When triclinic Bi3W2SbO12 (space group P1) is calculated with DFT (r2SCAN), the net magnetization is 0.00 μB per atom.